Computed values

trigonal C2 Ga1 In1 Lu2 O2 [P3m1] | DFT-PBEsol | energy of formation -1.3 eV per atom